Task: estimate the HSE06 hybrid DFT result for the Fᵢ–Nb_Hf complex in m-HfO₂ (charge +1, spin 1/2, about C1 symmetry, nucleus: Nb with 7 O at 1.90 to 2.28 Å, part of the defect, 3.88 Å from the atom with the most spin) (remark: not checked against measurements).
Answer: ⁹³Nb quadrupole coupling constant e²Qq/h -74.9 MHz and EFG asymmetry parameter η 0.42

Task: estimate the PBEsol on HSE06 geometries result for the Y_Zr–Nb_Zr complex in monoclinic O₂Zr (charge -1, spin 1/2, about C1 symmetry, nucleus: Nb with 7 O at 2.01 to 2.28 Å, part of the defect and with the most spin) (remark: not checked against measurements; the sign means little, as η is near 1).
Answer: ⁹³Nb quadrupole coupling constant e²Qq/h -100 MHz